First-principles data

Q: What does r2SCAN give for InAl₄AsPSb₃ (space group #8)?
A: The ΔH_mix relative to InAl₄As₂Sb₃ (Cm) and InAl₄P₂Sb₃ (Cm) is 0.410 meV per atom.

Q: What does r2SCAN give for a neutral O interstitial in HgZnSe2 (space group P-4m2) (32-atom cell, from the pure elements)?
A: The formation energy is 0.05 eV.

Q: What does r2SCAN give for the Ti₅Se₄ (001) surface (space group #87) (6.9 Å thick film)?
A: The electronic density of states near the Fermi level (within about 0.2 eV) is 1.036 states/eV per atom.

Q: What does r2SCAN+SOC give for Cl substituting for Te in MgHgTe₂ (space group #122) (substituted fraction x = 1/20) (remark: doubtful: it includes the strain energy of another functional's geometry)?
A: The substitution energy E_sub is -0.43 eV.

Q: What does LAK give for the (010) surface of TeO2 (space group Ima2) (13.1 Å film)?
A: The electron affinity is 3.93 eV.

Task: estimate the PBEsol result for the (010) surface of TaRu6Ga5 (space group Cmmm) (19.2 Å film).
Answer: γ_surf 2.05 J/m²

Q: What does r2SCAN give for potassium fluoride (space group #194)?
A: The lattice parameter a is 3.657 Å, the lattice constant c is 6.446 Å, the volumetric mass density is 2.585 g/cm^3, the average nearest-neighbor distance is 2.656 Å and the mean interatomic distance between potassium and its 6 nearest neighbouring atoms is 2.656 Å.
As measured, KF (NaCl type, Fm-3m) has a density of 2.48 g/cm³ (293 K).

Q: What does PBEsol give for Sc₃GaO (space group #194)?
A: The electronic density of states near the Fermi level (within about 0.2 eV) is 1.039 states/eV per atom, the G_Hill is 65.26 GPa, the Young's modulus E in the Hill approximation is 160.1 GPa, the c11 is 196.7 GPa, the c12 is 50.27 GPa and the c13 is 45.53 GPa.

Q: What does HSE06 give for neutral antisite Cr on the Co sublattice in Mg₂CrCo₃S₈ (space group #166) (28-atom supercell) (remark: not the ground state)?
A: The calculated width of the largest electronic gap close to EF is 1.843 eV, the calculated HOMO-LUMO gap is 1.843 eV, the cell spin magnetic moment is 9 μB and the largest single-site spin moment (m_max) is 2.922 μB.

Task: estimate the BEEF-vdW result for the Cu₂HgGeS₃Te (010) surface (space group #8) (4.0 Å thick film).
Answer: ionization potential 5.87 eV

Q: What does LDA give for the Sn₂Si₇C (112̄0) surface (space group #160) (3.8 Å thick film)?
A: The γ_surf is 1.14 J/m².

Task: estimate the PBEsol result for the (11-20) surface of ZrTi2VN4 (space group R-3m) (7.5 Å film).
Answer: electronic density of states near the Fermi level (within about 0.2 eV) 0.585 states/eV per atom

Task: estimate the PBEsol+DMFT result for CoCuAl₆ (space group #47).
Answer: largest long-lived d-shell local moment in the paramagnetic state 0.169 μB and largest equal-time local magnetic moment of any d shell 1.333 μB

Q: What does LAK give for the zinc blende lithium chloride (110) surface (7.7 Å thick film)?
A: The electron affinity is 1.49 eV.

Q: What does r2SCAN give for S substituting for N in H6AsNO4 (space group I-42d) (1 in 4) (remark: doubtful: the cell's symmetry or starting geometry may have kept it from a lower structure)?
A: The calculated width of the largest electronic gap close to EF is 1.537 eV and the calculated HOMO-LUMO gap is 0.619 eV.

Task: estimate the r2SCAN result for Si substituting for Al in Cs2AlF5 (space group P4/mmm) (1 in 4) (remark: doubtful).
Answer: cell spin magnetic moment 0.111 μB and largest single-site spin moment (m_max) 0.001 μB

Task: estimate the r2SCAN result for Ga₂Al₂BP₅ (space group #8).
Answer: mean interatomic distance between aluminum and its 4 nearest neighbouring atoms 2.352 Å and mean interatomic distance between boron and its 4 nearest neighbouring atoms 2.079 Å

Task: estimate the vdW-DF-C09 result for the Hf₂PdCu₂ (100) surface (space group #127) (3.4 Å thick film) (remark: doubtful: it includes the strain energy of another functional's geometry).
Answer: γ_surf 2.34 J/m²

Task: estimate the BEEF-vdW result for Sr substituting for Ba (next to 2 Ga and 6 Pt) in Ba₃Pt₃Ga (space group #2) (substituted fraction x = 1/12) (remark: doubtful: it includes the strain energy of another functional's geometry).
Answer: substitution energy E_sub -0.02 eV

Q: What does HSE06 give for the (112̄0) face of potassium hexafluoroplatinate(V) (space group #166) (11.4 Å thick film) (remark: doubtful: the cells may be in different spin or electronic states, so their differences needn't come from the stated change)?
A: The electronic density of states near the Fermi level (within about 0.2 eV) is 0.453 states/eV per atom.

Task: estimate the AM05 result for α-dimagnesium tricarbide (remark: doubtful: it includes the strain energy of another functional's geometry).
Answer: ΔHf 0.33 eV per atom
Measurements on Mg2C3 (Pnnm) find a formation enthalpy of 79.5 kJ/mol (298 K).

Q: What does HSE06+D3 give for CaMgP₂Te₅Se (space group #1)?
A: The ΔH_mix relative to CaMgP₂Se₆ (R3) and CaMgP₂Te₆ (R3) is 5.451 meV per atom.

Task: estimate the PBEsol result for Ge substituting for Al in C11b Cr₂Al (space group #139) (substituted fraction x = 1/9).
Answer: electronic density of states near the Fermi level (within about 0.4 eV) 0.774 states/eV per atom

Q: What does ωB97X give for the neutral As vacancy in GaAsS₃Se (space group #1) (36-atom supercell) (remark: doubtful)?
A: The calculated width of the largest electronic gap close to EF is 6.147 eV.

Q: What does BEEF-vdW give for BaCaAs₂ (space group #187)?
A: The G_Hill is 22.42 GPa, the Young's modulus E in the Hill approximation is 56.01 GPa, the c11 is 66.82 GPa, the c12 is 28.23 GPa, the c13 is 18.47 GPa and the c33 is 70.85 GPa.

Task: estimate the LDA result for the neutral Se vacancy (site 8 of 8) in Cd₅Zn₃Se₈ (space group #8) (32-site supercell, all Δμ = 0 relative to the elemental phases) (remark: doubtful: it includes the strain energy of another functional's geometry).
Answer: formation energy 3.06 eV

Q: What does PBEsol give for La₂AgAs (space group #63)?
A: The volume per atom is 28.9 Å3/atom.

Task: estimate the r2SCAN result for ZrMn₆AlInSn₄ (space group #187).
Answer: ΔHf -0.18 eV per atom

Task: estimate the r2SCAN result for the Cu₆Al (0001) surface (space group #166) (14.3 Å thick film).
Answer: average nearest-neighbor distance 2.520 Å, slab thickness between the outermost nuclei 12.28 Å and minimum distance between any two atoms 2.501 Å

Task: estimate the TASK result for the Al₂Ge₂O₇ (010) surface (space group #14) (14.4 Å thick film).
Answer: electron affinity 3.08 eV

Q: What does r2SCAN give for Ni substituting for In in wolframite-type InVO4 (space group P2/c) (1 in 4)?
A: The lattice parameter a is 4.644 Å, the lattice parameter b is 5.617 Å, the lattice constant c is 4.916 Å, the average distance from the dopant site to its 6 nearest neighbors is 2.040 Å and the relative variation of the volume per atom is -2.680 %.

Q: What does r2SCAN+D3(BJ)-ATM give for an ultrathin sheet of NaH₃O₂ (space group #61) (2 ML) (remark: doubtful)?
A: The reciprocal of the direction-averaged inverse hole effective mass is 6.869 m₀.